DFT results

When RhSbAs (P21/c) is calculated with HSE06 + spin-orbit coupling, the Seebeck coefficient at zero doping and 300 K with 1/τ(E) ∝ DOS(E) is -130 μV/K, the Seebeck coefficient at zero doping and 600 K with 1/τ(E) ∝ DOS(E) is -84 μV/K and the Seebeck coefficient at zero doping and 900 K with 1/τ(E) ∝ DOS(E) is -21 μV/K.
We ran r2SCAN + spin-orbit coupling on PdF4 (Fdd2) (remark: The undoped crystal's own electrons and holes change the coefficient by 10 μV/K or more up to 10¹⁹ per cm³ at 900 K, and the second set's often at heavier doping and lower temperature too. Those values hang on the gap, and on giving electrons and holes the same relaxation time. r2SCAN usually makes a gap too narrow. HSE06 gives these bands a gap of 2.97 eV; The holes are so heavy that they may hop rather than move in bands, which the calculation assumes) and found that its Seebeck coefficient at zero doping and 600 K with 1/τ(E) ∝ DOS(E) is -156 μV/K and its Seebeck coefficient at zero doping and 900 K with 1/τ(E) ∝ DOS(E) is -198 μV/K.
We ran r2SCAN + spin-orbit coupling on Rh(SO4)F (P-1) (remark: The undoped crystal's own electrons and holes change the coefficient by 10 μV/K or more up to 10¹⁸ per cm³ at 900 K, and the second set's often at heavier doping and lower temperature too. Those values hang on the gap, and on giving electrons and holes the same relaxation time. r2SCAN usually makes a gap too narrow. HSE06 gives these bands a gap of 3.23 eV) and found that its Seebeck coefficient at zero doping and 900 K with 1/τ(E) ∝ DOS(E) is -598 μV/K.
We ran HSE06 + spin-orbit coupling on Cs7Au5O2 (Immm) and found that its Seebeck coefficient at zero doping and 900 K with 1/τ(E) ∝ DOS(E) is -956 μV/K.